{"formula": "monoclinic KIBr6", "sg": "C2/m", "case": "neutral Br-on-I antisite defect (BrI), calculated in a cell of 40 atoms", "xc": "HSE06 hybrid DFT", "mean outward shift of the defect site's first shell of neighbours [Å]": -0.133, "largest shift of a host atom [Å]": 0.141}
{"formula": "LaRhSb2", "sg": "C2/m", "case": "neutral La vacancy, 32-atom cell", "xc": "DFT (PBEsol)", "density of states within about 0.4 eV of the Fermi level [states/eV per atom]": 0.679}
{"formula": "tetragonal intermetallic TiTa2Nb5", "sg": "I4/mmm", "case": "neutral Nb vacancy (VNb) (next to 8 Nb), 32-atom supercell, referenced to the pure elements", "xc": "DFT (PBEsol)", "formation energy [eV]": 2.9}
{"formula": "Sr2ZrTaO6", "sg": "P-1", "case": "neutral O vacancy (site 3 of 3), 30-atom cell", "xc": "HSE06 hybrid DFT", "density of states within about 0.4 eV of the Fermi level [states/eV per atom]": 0.221}
{"formula": "monoclinic AgZn2GaS2Se2", "sg": "Cm", "xc": "SevenNet-0 (machine-learned potential)", "formation energy [eV/atom]": -0.6}
{"formula": "tetragonal tantalum niobium chromium nitride Ta2Nb2CrN5", "sg": "I4mm", "xc": "OFR2", "remark": "not the ground state; doubtful: it includes the strain energy of another functional's geometry", "formation energy [eV/atom]": -1.1}
{"formula": "tetragonal intermetallic Sc5IrNi4(110)", "sg": "P4/mmm", "case": "t_film = 8.8 Å", "xc": "DFT (PBEsol)", "calculated band gap [eV]": 0.0}
{"formula": "Au6GeBi2", "sg": "P-3m1", "xc": "DFT (PBEsol)", "lattice constant a [Å]": 5.848, "lattice constant c [Å]": 6.132, "density [g/cm³]": 15.29, "mean distance to the nearest neighbour [Å]": 2.743, "shortest distance between two atoms [Å]": 2.634}
{"formula": "tetragonal intermetallic LaAg2Al2", "sg": "I4/mmm", "case": "In replacing Ag (InAg), 10% In substitution", "xc": "DFT (PBEsol)", "density of states within about 0.4 eV of the Fermi level [states/eV per atom]": 0.580}
{"formula": "4Ha-niobium(IV) selenide", "case": "Zr replacing Nb (ZrNb) (site 3 of 3), 1 of 12 replaced", "xc": "r2SCAN meta-GGA", "density of states within about 0.4 eV of the Fermi level [states/eV per atom]": 0.697}
{"formula": "KCdAs", "sg": "P4/nmm", "case": "(100) surface, 11.3 Å film", "xc": "HSE06 hybrid DFT", "ionization energy [eV]": 3.6}
{"formula": "hexagonal intermetallic MnPt3(0001)", "sg": "P6_3/mmc", "case": "t_film = 11.2 Å", "xc": "r2SCAN meta-GGA", "net magnetic moment [μB/atom]": 1.2}
{"formula": "delafossite LaCuO2", "case": "Rh replacing Cu (RhCu), 1 of 8 replaced", "xc": "r2SCAN meta-GGA", "lattice constant a [Å]": 3.857, "lattice constant c [Å]": 16.94, "mean distance from the doped site to its 2 nearest neighbours [Å]": 1.892, "change in volume per atom [%]": 0.631}
{"formula": "Ti3S4Se2", "sg": "P3m1", "case": "Te substituting for Se (site 2 of 2), 1 in 8", "xc": "rVV10", "substitution energy [eV]": 0.6}
{"formula": "tetragonal palladium silver gold antimonide Pd2AgAuSb8", "sg": "I4/mmm", "xc": "r2SCAN meta-GGA", "density of states within about 0.4 eV of the Fermi level [states/eV per atom]": 0.408, "highest zone-centre vibration of the computed cell [cm⁻¹]": 136.8, "energy of mixing from PdAuSb4 and PdAgSb4 in the P4/mmm structure [meV/atom]": 0.751}
{"formula": "rhombohedral cesium lanthanum telluride CsLaTe2(11-20)", "sg": "R3m", "case": "t_film = 7.0 Å", "xc": "SG4", "electron affinity [eV]": 2.5}
{"formula": "CaCu2As2", "sg": "P-3m1", "case": "(11-20) surface, 6.0 Å film", "xc": "r2SCAN meta-GGA", "surface energy [J/m2]": 0.8}
{"formula": "trigonal intermetallic TaW4Mo", "sg": "P-3m1", "xc": "r2SCAN+D3(BJ)-ATM+SOC", "density of states within about 0.2 eV of the Fermi level [states/eV per atom]": 0.345}
{"formula": "intermetallic Pt4In", "case": "thin film exposing the (100) face, roughly 9 Å in thickness, corresponding to a {310} face of the cubic parent", "xc": "HSE06 hybrid DFT", "calculated band gap [eV]": 0.0}
{"formula": "tetragonal intermetallic MgGa6Al", "sg": "P4/mmm", "case": "Sn replacing Ga (SnGa) (next to 8 Ga and 4 Mg), 4.17% Sn substitution", "xc": "r2SCAN-L", "density of states within about 0.4 eV of the Fermi level [states/eV per atom]": 0.370}
{"formula": "monoclinic intermetallic Y2Pt6Al(001)", "sg": "C2/m", "case": "t_film = 18.0 Å", "xc": "EV93", "density of states within about 0.2 eV of the Fermi level [states/eV per atom]": 0.451}
{"formula": "cubic intermetallic WMo2Cr", "sg": "F-43m", "xc": "r2SCAN meta-GGA", "lattice constant a [Å]": 6.181}
{"formula": "tetragonal titanium selenide Ti5Se4", "sg": "I4/m", "case": "La replacing Ti (LaTi) (7-fold site), 20% La substitution", "xc": "HSE06 hybrid DFT", "density of states within about 0.4 eV of the Fermi level [states/eV per atom]": 0.646}
{"formula": "Sc4O", "sg": "C2/c", "case": "Lu substituting for Sc (14-fold site), 1 in 24", "xc": "r2SCAN+rVV10", "density of states within about 0.4 eV of the Fermi level [states/eV per atom]": 1.326}
{"formula": "tetragonal calcium molybdenum oxide", "sg": "I4_1/amd", "case": "Nb replacing Mo (NbMo), 1 of 6 replaced", "xc": "r2SCAN+rVV10", "substitution energy [eV]": 1.0}
{"formula": "orthorhombic intermetallic RuCoAl(001)", "sg": "Cmcm", "case": "t_film = 8.5 Å", "xc": "DFT-LDA", "work function [eV]": 4.9}
{"formula": "rhombohedral platinum(IV) selenide", "sg": "R-3m", "xc": "HSE06 hybrid DFT", "remark": "doubtful: it includes the strain energy of another functional's geometry", "formation energy [eV/atom]": -0.5}
{"formula": "orthorhombic calcium cobalt copper oxide Ca2Co2CuO5", "sg": "Amm2", "xc": "MACE-MPA-0 (machine-learned potential)", "highest zone-centre vibration of the computed cell [cm⁻¹]": 495.4}
{"formula": "Al5P3Sb2", "sg": "Imm2", "xc": "OFR2", "calculated band gap [eV]": 0.9}
{"formula": "cubic cobalt indium selenide Co4InSe8", "sg": "F-43m", "xc": "DFT (PBEsol)", "density of states within about 0.4 eV of the Fermi level [states/eV per atom]": 0.616}
{"formula": "monoclinic Al2Si2O7", "sg": "P2_1/c", "xc": "DFT (PBEsol)", "lowest optical phonon at the zone centre (negative if imaginary) [cm⁻¹]": 129.2}
{"formula": "trigonal SrIn2Ge2O8", "sg": "P-3", "xc": "HSE06 hybrid DFT", "calculated band gap [eV]": 4.0}